DFT results

crystal; space group; system; functional; remark; result
K5AgO2Se; P4/mmm, tetragonal; -; PBEsol+D3; doubtful; hole effective mass (harmonic mean over directions) 2.148 m₀
In5GaSe6; Cm; -1% biaxial strain in the (001) plane; rev-vdW-DF2; -; "hole effective mass (harmonic mean over directions) 0.117 m₀; energy relative to the unstrained structure 1.458 meV per atom; direction-averaged in-plane stress σip (positive for tension) -0.785 GPa"
AuAsS; Pca21; +3% biaxial strain in the (001) plane, other dimensions held; r2SCAN+D3(BJ); -; direction-averaged in-plane stress σip (positive for tension) 3.237 GPa
ordered V3Te0.5Se0.5; P3, trigonal; under 3 GPa pressure; SCAN; -; calculated electronic band gap 0.00 eV
Hf3Ti2In3; Immm; -; r2SCAN; -; bulk modulus B0 111 GPa
NbMoW2Ru4Co8; I4mm, tetragonal; -; r2SCAN; -; "mass density 12.01 g/cm3; mean NN distance 2.538 Å; a 5.213 Å; length of lattice vector c 14.58 Å; mean Mo-site bond distance (CN = 12) 2.597 Å"
CH3I; P21/c, monoclinic; -; rVV10; -; calculated direct gap Eg,dir 3.161 eV
Hf6GaN; R-3, rhombohedral; -; LDA; doubtful: it includes the strain energy of another functional's geometry; enthalpy of formation -0.67 eV/atom
dimolybdenum boride; P-31m, trigonal; -; LAK; -; DOS near EF (about ±0.2 eV) 0.488 states/eV per atom
Ca2LiGa3Al4; P-4m2, tetragonal; -; r2SCAN; -; DOS near EF (about ±0.2 eV) 0.210 states/eV per atom
Cs3AuGe4; Pmmn, orthorhombic; +2.4% biaxial strain in (001), no Poisson relaxation; HSE06@PBE; -; calculated direct gap Eg,dir 1.423 eV
ordered Rb0.25K0.75I; Cmmm, orthorhombic; -; WC; -; enthalpy of formation -1.63 eV/atom